Calculated properties

We ran optB88-vdW//rev-vdW-DF2 on the reaction Ir(Me-amd)(CO)2* + O* → Ir(CO)2* + CH3NC(CH3)(O)NCH3* on Ir(111) precovered with 7.4 O per nm² (1.61 nm² cell, Me-amd: N,N'-dimethylacetamidinate) (remark: the same calculation in rev-vdW-DF2 missed its lab check on clean surfaces' barriers; the barrier may be too high, as the path starts above the reactants' lowest state; a lower path may have been missed; only an estimate, as no saddle converged) and found that its reaction barrier referenced to the separately adsorbed reactants is 2.11 eV.